compound; space group; functional; remark; result
GaYO₂Se; P4mm; DFT-PBEsol; doubtful; hole effective mass (harmonic mean over directions) 0.584 m₀
Rb2NbSeCl5; I4mm; PET-MAD-S 1.6 (machine-learned potential); -; "G_VRH 7.74 GPa; VRH Young's modulus 19.79 GPa; C11 27.83 GPa; C12 5.89 GPa; C13 11.46 GPa; C33 20.64 GPa"